Calculated properties

| Compound | Symmetry | Case | measured | Theory | Remark | Result |
|---|---|---|---|---|---|---|
| CO2 | No. 152 | - | CO2 (solid, Pa-3): refractive index = 1.41 (at 589 nm) | GGA-PBE | - | relative permittivity εr (electronic contribution, averaged over directions) 3.427; directionally averaged long-wavelength refractive index 1.851; signed birefringence (nε − nω) 0.046 |
| AlSb | No. 216 | uniaxially strained by -3% along [001] | unstrained AlSb (F-43m): electronic permittivity = 10.2 (optical dielectric constant) | r²SCAN | - | relative permittivity εr (electronic contribution, averaged over directions) 10.13 |
| cubic BAs | - | - | refractive index = 3.04 (zincblende, at 908 nm) | GGA-PBEsol | - | relative permittivity εr (electronic contribution, averaged over directions) 9.869; directionally averaged long-wavelength refractive index 3.141; signed birefringence (nε − nω) 0.000 |
| ZrSiC2 | No. 160 | uniaxially strained by +0.75% along [0001] | - | GGA-PBEsol | doubtful | relative permittivity εr (electronic contribution, averaged over directions) 14.92; directionally averaged long-wavelength refractive index 3.862 |
| NaICl2 | R-3m | - | - | LDA | - | relative permittivity εr (electronic contribution, averaged over directions) 4.092; directionally averaged long-wavelength refractive index 2.023; signed birefringence (nε − nω) 0.662 |
| Zn2MgO3 | No. 164 | at 12 GPa | - | r²SCAN | - | relative permittivity εr (electronic contribution, averaged over directions) 4.010 |
| Ga6PN5 | No. 157 | biaxially strained by +1.5% in the (0001) plane, cell otherwise fixed | - | r²SCAN | - | relative permittivity εr (electronic contribution, averaged over directions) 6.547 |
| BaCd2P2 | P-3m1 | +1% biaxial strain in the (11-20) plane, other dimensions held | - | GGA-PBE | doubtful | relative permittivity εr (electronic contribution, averaged over directions) 12.58; directionally averaged long-wavelength refractive index 3.547 |